## a Ga dangling bond (backed by three N) near the interface of SiO2 on the polar faces of Al0.25Ga0.75N, 0.6 Å into the Al0.25Ga0.75N from interface 1, the metal face, (0001), of Al0.25Ga0.75N against SiO2, total charge 0, reaction: among the atoms of Ga• + NH3, a step that breaks Ga-N and N-H and forms Al-N and Ga-H
LC-ωPBE results
remark: one path at one site in one model; the molecule starts bonded to another atom; an end point may not be fully relaxed; the path dips below its start; not checked against measurements
reaction energy: 0.87 eV

## OCH3-bearing α-cristobalite SiO2(101), 4.9 per nm², one impact of a neutral 50 eV Ar atom, incident along the normal, on a line that passes 2.00 Å from H 1.9 Å above the top and 1.51 Å from H 0.6 Å above the top, slab at 0 K, depths below the host's highest atom, negative above it
r²SCAN molecular dynamics results
remark: one trajectory, not a mean
kinetic energy carried by the projectile 26.2 fs into the trajectory: 44.88 eV
kinetic energy carried by the projectile 30.6 fs into the trajectory: 44.08 eV
kinetic energy carried by the projectile 49 fs into the trajectory: 37.38 eV
kinetic energy carried by the projectile 68.4 fs into the trajectory: 5.68 eV
kinetic energy carried by the projectile 117.7 fs into the trajectory: 1.74 eV
kinetic energy carried by the projectile 253.4 fs into the trajectory: 0.66 eV

## amorphous In-Ga-O with In:Ga = 1:5, O atom (bonded to 3 Ga; 3.63 Å from the defect) at an O vacancy (charge +2; the missing O was bonded to 3 Ga; nearest metals Ga at 2.1 Å, Ga at 2.4 Å, Ga at 3.0 Å, Ga at 3.1 Å and Ga at 3.6 Å)
r2SCAN results
remark: not checked against measurements; a learned potential made the glass; includes a lasting rearrangement of the glass; without the cell's charged background, about 0.2 eV higher per unit of positive charge; with the core hole its sign may differ
initial-state O 1s binding energy relative to the average for oxygen in the defect-free film: 0.28 eV
O 1s BE shift (initial state only, same atom, defective minus pristine): -0.44 eV

## ferroelectric LiNbO3 (space group R3c), interstitial Mo
DD-RSH-CAM results
remark: the guest may have taken a host atom's site
closest molybdenum–oxygen distance, charge state +2: 2.08 Å

## hydroxylated (111) surface of bixbyite-type In2O3, bearing 3.4 bridging OH groups per square nanometre, reaction O-H* + SnCl4 → O-SnCl3* + HCl (first ligand exchange), 1.78 nm² cell
transition-state theory on HSE06-D3(BJ)//r²SCAN+rVV10 results
remark: r2SCAN+rVV10 missed its lab check on barriers; a lower path may exist; the products lie above the transition state
log10 of the rate constant in s⁻¹ from the adsorbed state at 100 °C: -4.1
log10 of the rate constant in s⁻¹ from the adsorbed state at 200 °C: -0.4
log10 of the rate constant in s⁻¹ from the adsorbed state at 300 °C: 2.0
log10 of the rate constant in s⁻¹ from the adsorbed state at 400 °C: 3.7

## cubic Mo3Al (space group Pm-3n, #223), Co substitutional on Al (Co_Al)
r2SCAN results
Bader charge on Co: -0.37 e
Co magnetic moment: 1.76 μ_B
relaxation volume: -1.9 Å³
shortest Co-Mo interatomic distance: 2.73 Å

## hexagonal silicon carbide (space group P63mc, #186), Mo_Si at the Si core of the basal-plane 90° Shockley partial dislocation, 4H polytype, Burgers vector 1/3⟨1-100⟩, line along ⟨11-20⟩, glide plane (0001), core structure: glide set, with the single-period reconstruction, one defect per 12.3 Å of line
HSE06 on r²SCAN geometries results
remark: not checked against measurements
equilibrium charge state q at the dislocation core for EF = E_VBM + Eg/2: 0.00 e
lowest-formation-energy charge state in the bulk crystal, EF at midgap: 0.00 e
charge transition level ε(+1/0) at the dislocation core, relative to the bulk VBM: 1.37 eV
charge transition level ε(0/-1) at the dislocation core, relative to the bulk VBM: 2.35 eV
charge transition level ε(+2/+1) in the bulk, relative to the VBM: 0.54 eV
charge transition level ε(+1/0) in the bulk, relative to the VBM: 1.19 eV

## RuOF4* + Al* → RuOF3* + AlF* over Ru(0001) at an Al precoverage of 13.8 per nm², 1.02 nm² cell
rev-vdW-DF2 results
remark: this method missed its lab check on clean surfaces' barriers; an adsorbed state may be short-lived; it may split as it lands; the surface itself rearranges; the barrier may be too high, as the path starts above the reactants' lowest state; the barrier may be too low, as DFT didn't follow the whole path
transition-state energy relative to the separately adsorbed reactants: 1.40 eV

## Al2O3 on (0001)-oriented SiC (4H polytype), O atom (bonded to 1 Si at 1.72 Å and 2 Al at 1.87 to 1.96 Å; 2.3 Å from the defect's centre; 0.9 Å into the amorphous Al2O3 from the interface at the Si face (0001) of 4H-SiC) at an O vacancy (charge 0; 2.9 Å into the amorphous Al2O3 from the interface at the Si face (0001) of 4H-SiC) in a stack
r²SCAN ΔSCF on HSE06 geometries results
remark: atoms' shifts narrowly missed their lab check; one small model of the interface
O 1s core-level shift relative to the same atom in the defect-free structure: 0.11 eV

## monoclinic HfO2 (space group P21/c), Ba on Hf's site next to Zr on Hf's site, charge -1, spin 1/2, about C1 symmetry, nucleus: O with 1 O at 2.04 Å and 4 Hf at 2.12 to 2.74 Å, with the most spin
DD-PBE0 on HSE06 geometries results
remark: this charge is never the stable one
isotropic part of the ¹⁷O hyperfine tensor: -82.2 MHz
electron–nuclear dipolar coupling constant T for ¹⁷O (A∥ = A_iso + 2T): -84.7 MHz
¹⁷O NQCC: -7.40 MHz
atomic spin population (Voronoi partitioning): 0.515 electrons

## H-passivated Ge(001)-(2×1), reaction Si(SiH3)4(g) + H* → Si(SiH3)3* + SiH4(g) (exchange with a surface group; the two bonds swap partners) at a surface Ge atom, 2.56 nm² cell
ωB97M-V//r²SCAN+rVV10 results
remark: not checked against measurements
pre-reaction adsorption energy, negative when bound: -0.72 eV
reaction energy from separated reactants to separated products: -0.89 eV

## a single W adatom on Al(111) with Cu in a quarter of its top layer
RPBE results
remark: not checked against measurements; the adatom is metastable, as it's lower once it enters or rearranges the surface; it may sink or react before it hops; the added element's arrangement is assumed
Ea for exchange with a surface atom: 0.201 eV

## Ti at the coincidence interface of Mo(110) with two sheets of graphene, substituting on the most open Mo site, one solute atom per 1.12 nm², matched at 16:22 surface cells, rotated by 6.2°, graphene strained by -0.1% and -2.6%
r²SCAN+rVV10 results
remark: not checked against measurements; an idealized interface, with no sites tried inside the graphene
segregation energy relative to a substitutional site in bulk Mo (negative = favorable segregation): -0.55 eV

## gaseous Fe(CO)3(py), name: tricarbonyl(pyridine)iron
G0W0@ωB97X-D3(BJ)//ωB97X-D3(BJ) results
remark: not checked against measurements
binding energy of occupied level 25 counted down from the HOMO, degenerate levels counted once: 25.2 eV
binding energy of occupied level 26 counted down from the HOMO, degenerate levels counted once: 26.2 eV
binding energy of occupied level 27 counted down from the HOMO, degenerate levels counted once: 30.2 eV
binding energy of occupied level 28 counted down from the HOMO, degenerate levels counted once: 33.6 eV

## heterostructure of monolayer ZrS2 on polar monolayer CuInP2Se6, √3×√3 on 1×1 cells, rotated by 30°, the polar layer strained to fit, the polar layer's dipole away from ZrS2, which lies on its side without the Cu
r²SCAN+rVV10 results
remark: not checked against measurements
interlayer BE: 16.87 meV/Å^2
interlayer distance between facing atomic planes: 3.140 Å
change in electrostatic potential from the vacuum below to the vacuum above: -0.461 V
net electron transfer from the polar layer into ZrS2: 2.97 ×10¹² cm⁻²

## the gas-phase ligand exchange TaHI4 + AlH3 → TaH2I3 + AlH2I
transition-state theory with Eckart tunneling on PW6B95-D3(BJ)//ωB97X-D3(BJ) results
remark: not checked against measurements; in ωB97M-V at 300 °C it's limited by collisions, so only an upper bound; overstated, as the saddle lies below the reactants
log10 rate constant (cm3 molecule-1 s-1, 100 °C, high-P limit): -9.4
log10 rate constant (cm3 molecule-1 s-1, 200 °C, high-P limit): -9.3
log10 rate constant (cm3 molecule-1 s-1, 300 °C, high-P limit): -9.3
log10 rate constant (cm3 molecule-1 s-1, 400 °C, high-P limit): -9.3

## body-centered cubic niobium, W substitutional (W_Nb)
RPBE results
remark: the same calculation in PBEsol missed its lab check
relaxation volume: -2.6 Å³
strain derivative of the formation energy under tensile biaxial strain in the (110) plane: 14 meV/%
strain derivative of the defect formation energy under uniaxial tension along [100]: 8 meV/%

## wet-etch step in which H3PO4 in water breaks the Zr-O bond of the ZrO2 cluster model Zr(OH)F2-OZr(OH)3, 3 further explicit waters, etchant at 1 mol/L, a path on which the metal first binds the new group
ωB97M-V/C-PCM//B3LYP-D4 results
remark: this method missed its lab check; includes the metal's uptake of water; the metal may hold too few waters; forms with a further bridge, which can be much lower, were left out
ΔGRC relative to isolated reactants (T = 25 °C): -144.6 kJ/mol
Gibbs free energy change at 25 °C from the separated reactants to transition state 1 (Zr-O bond-forming step): -134.6 kJ/mol
Gibbs energy change at 25 °C from the separated reactants to the first intermediate (bond uncleaved, metal bearing a new group other than water): -196.6 kJ/mol
free energy of the hydrogen-transfer transition state TS2 with respect to the isolated reactants at 25 °C: -158.3 kJ/mol
Gibbs free energy of the second intermediate (bond intact, new non-water ligand on the metal) relative to the separated reactants at 25 °C: -180.3 kJ/mol
free-energy change at 25 °C on going from the isolated reactants to the third transition state (formation of the Zr-O bond): -139.6 kJ/mol

## a-HfO2/a-Al2O3 stack, O vacancy with added H (charge +3; 1.2 Å into the amorphous HfO2 from the interface; nearest its centre are H at 0.0 Å, O at 1.0 Å and O at 1.8 Å) in a stack
PBEsol on HSE06 geometries results
remark: atoms' shifts narrowly missed their lab check; one small model of the interface; includes a wider rearrangement of the stack; atoms move off their sites; the passivant doesn't stay bonded at the defect
O 1s ΔBE due to the defect (initial state, single atom, r = 2.7 Å from the defect centre): 0.38 eV
Hf 4f ΔBE due to the defect (initial state, single atom, r = 2.7 Å from the defect centre): 0.25 eV
O 1s ΔBE due to the defect (initial state, single atom, r = 2.8 Å from the defect centre): 0.16 eV
Hf 4f ΔBE due to the defect (initial state, single atom, r = 2.8 Å from the defect centre): 0.13 eV
Hf 4f ΔBE due to the defect (initial state, single atom, r = 2.9 Å from the defect centre): 0.48 eV
defect-induced initial-state O 1s binding-energy shift for one atom 3.5 Å from the defect center (lower-valued of 2 site types at that distance): -0.13 eV

## rhombohedral Bi3SbTe6 (space group R-3m, #166), Mg at an interstitial site (Mg_i), an ordered alloy
HSE06 results
closest magnesium–tellurium distance, charge state +2: 2.92 Å

## W_Si near the SiO2/Si3N4 interface, 1.2 Å into the amorphous SiO2 from interface 2, at a site bonded to 1 N + 3 O
HSE06 results
remark: one site in one model; this method missed its lab check
vertical charge transition level above the VBM of amorphous Si3N4 (charge +1 → 0): 2.81 eV
reorganisation energy released in charge state 0 after vertical charge transition from +1: 1.04 eV
vertical charge transition level above the VBM of amorphous Si3N4 (charge 0 → +1): 0.76 eV
reorganisation energy released in charge state +1 after vertical charge transition from 0: 1.01 eV
offset ΔQ of the potential energy minima in the configuration coordinate diagram, +1/0: 2.3 amu^½ Å

## an O vacancy near the interface of Al-doped HfO2/SiO2 on Si(001), 0.8 Å into the amorphous SiO2 from interface 2, the first interface of SiO2 with HfO2, total charge 0, reaction: Si-Si + H2O → Si-OH + H-Si
r²SCAN+rVV10 + transition-state theory with a kT/h prefactor results
remark: one path at one site in one model; an end point may not be fully relaxed; not checked against measurements
log10 of the ZPE-corrected forward rate constant in s⁻¹ at 125 °C: -5.1
log10 of the ZPE-corrected forward rate constant in s⁻¹ at 400 °C: 2.5
log10(k_reverse [s⁻¹]) at 125 °C, incl. ZPE: -22.5
log10(k_reverse [s⁻¹]) at 400 °C, incl. ZPE: -7.8

## shorted Hf0.5Zr0.5O2-based FeCAP (Pca21 phase, (001) orientation) with CoSi2(001) electrodes terminated by silicon, 8 cation planes thick, ordered alloy, fluorite-type CoSi2 strained to fit the film, abrupt single-domain model, polarization counted from cubic fluorite, with 1/2 O added for each outermost cation at its top interface, at the bottom electrode
PBEsol on r²SCAN+rVV10 geometries results
remark: the same calculation in r2SCAN+rVV10 missed its lab check; the electrode is strained by up to 5.1%; includes any change in the interface's bonding
electron barrier change ΔΦn upon polarization switching (away from the electrode minus toward it): -0.24 eV

## 2H-aluminum nitride, H-Mg pair (H_i–Mg_Al), net spin 0 μB at charge 0 and 1 μB at charge -1, in a metastable form at charge -1
HSE06 results
remark: one charge is never the lowest (negative U)
transition level ε(0/−) measured from the VBM: 5.14 eV
transition level ε(0/−) measured down from the CBM: 0.45 eV

## hydrolytic cleavage of the indium–arsenic bond of the InAs model compound In(OH)2(H2O)-AsH2 by H2O in an aqueous medium, 4 further explicit waters, in pure water, hydrolysis
r²SCAN-D4/SMD//B3LYP-D4 results
remark: this method missed its lab check; the metal has fewer neighbors than in many solids, so may react far more easily than its film; the metal may hold too few waters; ωB97M-V's barriers on metals are below measured ones
ΔG‡(25 °C, largest rise from reactants or any earlier minimum): 90.6 kJ/mol
common logarithm of the transition-state theory (TST) rate per bond per second in pure water at 25 °C: -3.1

## the reaction Co(CH3NC(CH3)NCH2)(Me-amd)* → Co(Me-amd)* + CH3NC(CH3)NCH2* on Co/Si-terminated CoSi2(110), Me-amd: N,N'-dimethylacetamidinate
harmonic transition-state theory on RPBE//rev-vdW-DF2 results
log10(k1/s⁻¹), forward step, T = 200 °C: 13.0
log10(k1/s⁻¹), forward step, T = 300 °C: 13.1
log10(k1/s⁻¹), forward step, T = 400 °C: 13.1
log10 kb (s⁻¹ per site, unit coverages) at 300 °C: -13.1

## the gas-phase abstraction Cu(iPr-amd) + NH2 → Cu(CH3CH(CH2)NC(CH3)NCH(CH3)CH3) + NH3, iPr-amd: N,N'-diisopropylacetamidinate
transition-state theory with Eckart tunneling on r²SCAN-D4//ωB97X-D3(BJ) results
remark: not checked against measurements; overstated, as the saddle lies below the reactants; the pair may be trapped as a complex
log10 rate constant (cm3 molecule-1 s-1, 100 °C, high-P limit): -9.2
log10 rate constant (cm3 molecule-1 s-1, 200 °C, high-P limit): -9.2
log10 rate constant (cm3 molecule-1 s-1, 300 °C, high-P limit): -9.1
log10 rate constant (cm3 molecule-1 s-1, 400 °C, high-P limit): -9.1

## amorphous mixed oxide of indium, gallium and zinc in the atomic proportions 4:1:1, O atom (bonded to 4 In at 2.17 to 2.34 Å), defect-free, quenched sample 6
r²SCAN with semicore states results
remark: such values missed their lab check; a learned potential made the glass
C_Q (e²qQ/h) of ¹⁷O: -2.72 MHz

## Co (space group Fm-3m), Nb on Co's site
PBEsol results
remark: the same calculation in RPBE missed its lab check
principal value of the isotropic elastic dipole tensor, P (positive = expansive): 7.6 eV

## gas-phase formation of AlH(CH3)Cl and GeH3CH3 from Al(CH3)2Cl and GeH4 via ligand exchange
r²SCAN-D4//ωB97X-D3(BJ) results
remark: not checked against measurements
activation enthalpy ΔH‡ at 298 K for the singlet pathway from isolated reactants: 106.5 kJ/mol

## gaseous MnCp(CO)2(CNMe), name: dicarbonyl(cyclopentadienyl)(methyl isocyanide)manganese
ωB97M-V//ωB97X-D3(BJ) results
remark: not checked against measurements; the double hybrid and the other functionals disagree
vertical ionisation energy (VIE): 6.76 eV
ionization energy (adiabatic): 6.38 eV

## a shorted capacitor of polar (Pca21) Hf0.5Zr0.5O2 (001) between Au(111) electrodes, 8 cation planes thick, ordered alloy, fcc Au strained to fit the film, abrupt single-domain model, polarization counted from cubic fluorite
r²SCAN+rVV10 results
remark: this method missed its lab check; an electrode reconstructed; includes any change in the interface's bonding
electron barrier change ΔΦn upon polarization switching (away from the electrode minus toward it): -0.13 eV
effective screening length of the metal–ferroelectric interface: -0.010 Å